Simulation summary

## Cr2C (Pnnm), no spin
r2SCAN meta-GGA results
density: 6.67 g/cm³
cohesive energy: 4.80 eV/atom
states at Fermi level: 0.867 per eV per atom

## AlBeY (P-6m2)
DFT (PBEsol) results
density: 3.73 g/cm³
energy above competing phases: 92 meV/atom
states at Fermi level: 0.68 per eV per atom

## tenorite (CuO)
r2SCAN+U results
density: 6.15 g/cm³
energy above competing phases: -148 meV/atom
experimental value: density = 6.508 g/cm³ (tenorite, 299 K)

## S4SiSn2 (P2_1/c)
r2SCAN+rVV10 results
density: 3.71 g/cm³
energy above competing phases: 4 meV/atom
cohesive energy: 4.06 eV/atom
experimental value: density = 3.869 g/cm³ (monoclinic, X-ray density)

## BaGaNO (Cmce)
r2SCAN meta-GGA results
density: 5.94 g/cm³
cohesive energy: 4.64 eV/atom

## PtBe2Al (Fm-3m)
r2SCAN meta-GGA results
density: 8.88 g/cm³
energy above competing phases: 238 meV/atom
cohesive energy: 4.69 eV/atom
states at Fermi level: 0.21 per eV per atom

## NTi3 (P6_322)
r2SCAN meta-GGA results
density: 4.75 g/cm³
energy above competing phases: 14 meV/atom
cohesive energy: 5.79 eV/atom
states at Fermi level: 0.35 per eV per atom

## Au2BaSe4Si (I222)
r2SCAN meta-GGA results
density: 6.52 g/cm³
cohesive energy: 3.83 eV/atom

## LiPr4Ga12 (Im-3m)
r2SCAN meta-GGA results
density: 6.66 g/cm³
energy above competing phases: 100 meV/atom
states at Fermi level: 0.48 per eV per atom

## orthorhombic H6NO4P
r2SCAN+rVV10 results
density: 1.65 g/cm³
energy above competing phases: 15 meV/atom
cohesive energy: 4.09 eV/atom
experimental value: H6NO4P (I-42d): density = 1.8 g/cm³ (printed as specific gravity)

## CdTe2 (Pbca)
r2SCAN+rVV10 results
density: 6.53 g/cm³
energy above competing phases: 60 meV/atom
cohesive energy: 2.40 eV/atom

## Cs2GeIOS3Sb (P2_1)
r2SCAN+rVV10 results
density: 4.11 g/cm³
cohesive energy: 3.58 eV/atom